Calculated properties

With MEAM (force field), we obtain for NiPd4 (space group I4/mmm) (+2% [110] uniaxial strain) (remark: without LO-TO splitting) a highest zone-center phonon of 228 cm⁻¹.

Calculations on GaNi2CaSi (space group I4mm) with HSE06 yield a density of states within about 0.2 eV of the Fermi level of 0.425 states/eV per atom, a shear modulus (Hill average) of 36.15 GPa, a Young's modulus (Hill average) of 95.46 GPa, an elastic constant C11 of 158.9 GPa, an elastic constant C12 of 25.15 GPa and an elastic constant C13 of 77.35 GPa.

Calculations on AuIn4Sb2As3 (space group Imm2) with r2SCAN yield a density of 6.221 g/cm³, a mean distance to the nearest neighbour of 2.628 Å, a lattice constant a of 4.452 Å, a lattice constant b of 21.92 Å, a lattice constant c of 6.151 Å and a mean distance from Sb to its 4 nearest neighbours of 2.792 Å.

Calculations on Ca3GeO5 (space group P-43m) (in the Sr3GeO5 lattice) with r2SCAN yield a mean distance to the nearest neighbour of 2.122 Å and a mean distance from the Ca site to its 6 nearest neighbours of 2.561 Å.

With HSE06, we obtain for Ga3InP2Sb2 (space group P3m1) ((0001) biaxial strain, ε = +3%) a volume of 27.2 Å³ per atom.

With PBEsol, we obtain for Ga2GeS (space group I-42d) (remark: doubtful) a hole mass (harmonic mean over directions) of 0.165 m_e.

Calculations on Cd3Mg2Te5 (space group I-4m2) (+2.4% [100] uniaxial strain) with r2SCAN yield an energy relative to the unstrained cell of 2.356 meV/atom and a uniaxial stress, positive in tension of 0.902 GPa.

Calculations on Cr4MnCaSe8 (space group F-43m) (+0.5% [111] uniaxial strain) with PBEsol yield a largest spin moment on one atom of 4.201 μB, an energy relative to the unstrained cell of 0.094 meV/atom and a uniaxial stress, positive in tension of 0.274 GPa.